Crystal; System; Functional; Remark; Nuclear quadrupole coupling constant C_Q of ²H [MHz]; Asymmetry parameter η of the electric field gradient tensor
amorphous-phase InGaZnO4; "H atom (of a hydroxyl; nearest O at 0.970 and 2.23 Å; its O has Ga at 2.02 Å (which has 5 O), Zn at 2.02 Å (5 O), Ga at 2.08 Å (5 O)) at interstitial H (charge +1; as a hydroxyl; nearest metals Ga at 2.4 Å, Ga at 2.7 Å, Zn at 2.7 Å, Ga at 2.8 Å and Ga at 3.2 Å)"; r²SCAN; "such values missed their lab check, which had only other elements; a learned potential made the glass; includes a lasting rearrangement of the glass"; 0.284; 0.01